{"compound": "Pd5Ag4Zn (110) surface", "space_group": "P4/mmm", "system": "8.0 Å film", "method": "HSE12", "WF [eV]": 4.60}
{"compound": "Sc2PTe2", "space_group": "R-3m", "system": "sheet, 3 layers", "method": "r2SCAN+SOC", "WF [eV]": 5.65}
{"compound": "Ir3Ni", "system": "(100)-oriented film, about 8 Å thick", "method": "PBEsol", "WF [eV]": 5.53}
{"compound": "PdAl4Si (110) surface", "space_group": "I41/amd", "system": "10.5 Å film", "method": "r²SCAN", "WF [eV]": 4.45}
{"compound": "Ca3Zn (100) surface", "space_group": "Pnma", "system": "3.9 Å film", "method": "N12", "WF [eV]": 2.22}
{"compound": "BiSb3Se4Te2", "system": "Br-for-Te substitution (next to 1 Bi and 5 Sb) in a sheet, 1 in 4", "method": "LAK", "WF [eV]": 4.48}
{"compound": "Y2FeC2 (001) surface", "space_group": "C2/m", "system": "11.3 Å film", "method": "HSE12s", "remark": "doubtful", "WF [eV]": 2.24}
{"compound": "V4C3 (11-20) surface", "space_group": "R-3m", "system": "7.2 Å film", "method": "LDA", "WF [eV]": 4.23}
{"compound": "Zr4N3", "space_group": "I4/mmm", "system": "(100) surface, 4.5 Å film", "method": "r2SCAN+D3(BJ)", "remark": "doubtful", "WF [eV]": 2.50}
{"compound": "V5GaAl2 (100) surface", "space_group": "I4/mmm", "system": "9.1 Å film", "method": "HSE06", "WF [eV]": 4.54}
{"compound": "Ca3Sc2HfAs6 (010) surface", "space_group": "C2/m", "system": "17.7 Å film", "method": "HISS", "remark": "doubtful: this k-mesh is coarse for a metal", "WF [eV]": 4.46}
{"compound": "Mn3Co7 (101) surface", "space_group": "P4/mmm", "system": "4.8 Å film", "method": "HSE06", "remark": "not the ground state; doubtful", "WF [eV]": 4.14}
{"compound": "SnGe3 (010) surface", "space_group": "Pmm2", "system": "13.7 Å film, hydrogen-capped", "method": "r²SCAN", "WF [eV]": 4.26}
{"compound": "Mg4Pd2Ag3 (10-10) surface", "space_group": "P-3m1", "system": "15.6 Å film", "method": "HSE06", "WF [eV]": 3.99}
{"compound": "CaFePN (100) surface", "space_group": "P4/nmm", "system": "3.6 Å film", "method": "PBEsol", "WF [eV]": 3.53}
{"compound": "Nb4V2C3 (10-10) surface", "space_group": "P31m", "system": "4.6 Å film", "method": "HSE06", "WF [eV]": 3.32}
{"compound": "Pt2NiCu3", "system": "(001)-oriented film, about 11 Å thick (on the ordered crystal's own axes), with Fe for the outermost Cu", "method": "PBEsol", "WF [eV]": 5.21}
{"compound": "Fe4Pt4Ni (100) surface", "space_group": "I4/mmm", "system": "8.1 Å film", "method": "HSE06", "WF [eV]": 4.48}
{"compound": "VW2CN2 (11-20) surface", "space_group": "P-6m2", "system": "4.3 Å film", "method": "PBEsol", "WF [eV]": 4.37}
{"compound": "Ag3Cu (110) surface", "space_group": "P4/mmm", "system": "6.0 Å film", "method": "r2SCAN+SOC", "WF [eV]": 4.28}
{"compound": "Sc6Zn5Sn", "system": "(010)-oriented film, about 7 Å thick ({110} on the underlying cubic axes), with Lu for the outermost Sc", "method": "PBEsol", "WF [eV]": 3.68}
{"compound": "Ag2AsSe3 (010) surface", "space_group": "Imm2", "system": "18.0 Å film", "method": "PBEsol", "WF [eV]": 5.23}
{"compound": "CsCl-type ScIr (110) surface", "system": "9.0 Å film", "method": "LDA", "remark": "doubtful", "WF [eV]": 4.13}
{"compound": "VRh (100) surface", "space_group": "Cmmm", "system": "8.6 Å film", "method": "HSE06", "WF [eV]": 4.58}